- LaRh$_{2}$As$_{2}$ (space group P4/nmm), no spin: r2SCAN meta-GGA bulk modulus B$_{0}$ 145 GPa
- YHO (space group Pnma): r2SCAN meta-GGA bulk modulus B$_{0}$ 124 GPa
- Tl2HgSnTe4 (space group No. 121): r2SCAN+rVV10 bulk modulus B$_{0}$ 27 GPa
- NaGdO2 (space group I41/amd): r2SCAN meta-GGA bulk modulus B$_{0}$ 100 GPa
- MoBe3 (space group R-3m): DFT (PBE) bulk modulus B$_{0}$ 164 GPa
- CaCo2SiAs (space group P4/mmm): r2SCAN meta-GGA bulk modulus B$_{0}$ 98 GPa
- LaEuNi$_{4}$P$_{4}$ (space group P4/mmm): r2SCAN meta-GGA bulk modulus B$_{0}$ 111 GPa
- NaIn$_{5}$Se$_{5}$S$_{3}$ (space group Cm): r2SCAN+rVV10 bulk modulus B$_{0}$ 25 GPa
- Ta3CoB4 (space group Immm): DFT (PBE) bulk modulus B$_{0}$ 258 GPa
- ScIrAl (space group P-62m): r2SCAN meta-GGA bulk modulus B$_{0}$ 147 GPa
- PdSO$_{4}$ (space group C2/c): r2SCAN meta-GGA bulk modulus B$_{0}$ 25 GPa
- NaBF$_{4}$ (space group I-4): DFT (PBE) bulk modulus B$_{0}$ 3 GPa
- GdPtZn$_{2}$Ga$_{2}$ (space group Cmcm): r2SCAN+rVV10 bulk modulus B$_{0}$ 99 GPa
- YRh$_{2}$Si$_{2}$ (space group I4/mmm): r2SCAN meta-GGA bulk modulus B$_{0}$ 165 GPa
- ScW$_{2}$Re$_{2}$B$_{5}$ (space group Cmcm): r2SCAN meta-GGA bulk modulus B$_{0}$ 310 GPa
- V2Be3As (space group P63/mmc): r2SCAN meta-GGA bulk modulus B$_{0}$ 174 GPa